Calculations on the (11-20) surface of hafnium niobium nitride Hf<sub>3</sub>NbN<sub>4</sub> (#166) (7.9 Å thin film) with HISS yield a calculated E<sub>gap</sub> of 0.00 eV. Calculations on intermetallic MgRhCuSn (110) (#216) (4.4 Å thin film) with SevenNet-l3i5 (machine-learned potential) yield a surface energy σ of 0.73 J/m^2. Calculations on the (100) surface of SrRhGe3 (I4mm) (6.6 Å film) with r2SCAN yield a surface energy σ of 0.90 J/m^2. With PBEsol, we obtain for intermetallic Ir<sub>2</sub>Ni (001) (#62) (15.8 Å thin film) a surface energy σ of 2.77 J/m^2. Calculations on intermetallic MgRh<sub>2</sub> (#227) with HSE06 yield a bulk modulus B<sub>0</sub> of 167 GPa. Calculations on the (001) surface of NbCoSi (P4/nmm) (18.5 Å film) with HSE06 yield a calculated E<sub>gap</sub> of 0.00 eV. With HSE06, we obtain for a (100)-oriented slab of intermetallic BaPdSn<sub>3</sub> (thickness of about 10 Å, with substitution of the outermost Pd by Au) (remark: doubtful) a N(E) within ~0.2 eV of E<sub>F</sub> of 0.240 states/eV per atom. With r2SCAN+SOC, we obtain for the (110) surface of strontium gold germanide SrAu<sub>2</sub>Ge<sub>2</sub> (#129) (8.9 Å thin film) a N(E) within ~0.2 eV of E<sub>F</sub> of 0.428 states/eV per atom. With r2SCAN, we obtain for V substituting for Ti in Cr2TiO4 (C2/c) (1 in 4) a lattice parameter a of 8.070 Å, a b of 8.012 Å, a c of 6.714 Å, an average distance from the impurity site to the 4 nearest atoms of 1.803 Å and a volumetric strain based on volume per atom of -0.752 %. Calculations on intermetallic Ca<sub>2</sub>RuZn<sub>6</sub> (0001) (#164) (17.4 Å thin film) with SG4 yield a N(E) within ~0.2 eV of E<sub>F</sub> of 0.491 states/eV per atom. With BEEF-vdW, we obtain for AcOH (10-10) (#166) (6.0 Å thin film) (remark: doubtful: it includes the strain energy of another functional's geometry) a surface energy σ of 1.07 J/m^2. With PBEsol, we obtain for a neutral Zr vacancy in HfZrAsP (P-3m1) (32-atom cell) a N(E) within ~0.4 eV of E<sub>F</sub> of 0.367 states/eV per atom. With PBEsol, we obtain for the lithium ruthenium oxide Li<sub>5</sub>RuO<sub>4</sub> (#12) a formation enthalpy of -1.67 eV atom⁻¹. With PBEsol, we obtain for a neutral missing Ni atom (VNi) (site 3 of 4) in intermetallic Hf<sub>2</sub>PdNi<sub>9</sub> (#123) (48-atom host supercell, chemical potentials taken from the elemental phases) an E<sub>f</sub> of 1.59 eV. Calculations on intermetallic Zr<sub>3</sub>Ga<sub>5</sub> (110) (#63) (11.0 Å thin film) with r2SCAN+SOC yield a WF of 4.24 eV. With LDA+U, we obtain for a 2D sheet of CrGe<sub>2</sub>F<sub>6</sub> (#2) (2-layer stack) a largest on-site spin moment of 3.120 μ_B. With PBEsol, we obtain for Sc substituting for Hf in Hf2Pt9Sb (P4/mmm) (1 in 4) a N(E) within ~0.4 eV of E<sub>F</sub> of 0.382 states/eV per atom. Calculations on Cd at the Ag position (CdAg) (site 2 of 2) in scandium palladium silver oxide Sc<sub>3</sub>PdAg<sub>3</sub>O<sub>8</sub> (#12) (1 out of 6) with MACE-MPA-0 (machine-learned potential) (remark: doubtful: the cells may differ in a second way, such as a distortion that only some of them made, so their differences needn't come from the stated change) yield a substitution energy of -0.68 eV. Calculations on the (001) surface of copper titanium germanide CuTiGe (#139) (13.0 Å thin film) with SevenNet-0 (machine-learned potential) yield a surface energy σ of 1.09 J/m^2. With HSE06, we obtain for intermetallic Pt<sub>4</sub>Cu<sub>3</sub>Al (100) (#12) (9.9 Å thin film) (remark: doubtful: it includes the strain energy of another functional's geometry) a surface energy σ of 1.83 J/m^2. With r2SCAN+SOC, we obtain for MgLa2Rh3Ge4 (P-4m2) a N(E) within ~0.4 eV of E<sub>F</sub> of 0.584 states/eV per atom. With PBEsol, we obtain for the (010) surface of BiIn3S6 (P21/m) (3.9 Å film) a CBM depth below vacuum of 4.34 eV. With r2SCAN, we obtain for Sb at the Mg position (SbMg) in magnesium cadmium zinc oxide MgCd<sub>3</sub>Zn<sub>2</sub>O<sub>6</sub> (#6) (1 out of 4) a lattice parameter a of 5.935 Å, a b of 3.397 Å, a c of 8.407 Å, an average distance from the impurity site to the 4 nearest atoms of 2.126 Å and a volumetric strain based on volume per atom of 1.545 %. Calculations on RbC<sub>2</sub>N<sub>2</sub>I<sub>3</sub> (#59) with HSE06 yield a calculated widest band gap in the vicinity of the Fermi level of 4.040 eV and a calculated HOMO-LUMO gap of 4.040 eV. Calculations on Pt at the Au position (PtAu) in intermetallic Nb<sub>3</sub>Au<sub>2</sub> (#139) (1 out of 10) with r2SCAN+SOC yield a N(E) within ~0.4 eV of E<sub>F</sub> of 0.658 states/eV per atom. Calculations on intermetallic Ti<sub>3</sub>Nb<sub>3</sub>Pt<sub>2</sub> (#155) with vdW-DF-C09 yield a N(E) within ~0.4 eV of E<sub>F</sub> of 0.783 states/eV per atom. With PBEsol, we obtain for a neutral In vacancy (next to 1 Hg, 2 Se and 3 Te) in In4HgSeTe2 (P2/m) (32-atom cell) a N(E) within ~0.4 eV of E<sub>F</sub> of 0.379 states/eV per atom. Calculations on Ga<sub>3</sub>Al<sub>2</sub>P<sub>4</sub>Sb (010) (#44) (4.0 Å thin film) with r2SCAN+rVV10 yield a CBM depth below vacuum of 3.64 eV. Calculations on intermetallic VMo<sub>2</sub> (#139) with PBEsol yield a V/N of 14.5 Å3/atom. With MACE-MPA-0 (machine-learned potential), we obtain for intermetallic Hf<sub>3</sub>Mn<sub>2</sub>Ir (#123) a c<sub>44</sub> of 75.07 GPa and a Poisson's ratio (Voigt–Reuss–Hill average) of 0.282. With HSE06, we obtain for the zirconium titanium oxide Zr<sub>3</sub>TiO<sub>8</sub> (#121) a calculated widest band gap in the vicinity of the Fermi level of 5.084 eV and a calculated HOMO-LUMO gap of 5.084 eV. Calculations on a (110)-oriented slab of intermetallic MgYPt<sub>2</sub> (thickness of about 7 Å, with substitution of the outermost Mg by Cd) with rev-vdW-DF2 yield a WF of 4.22 eV.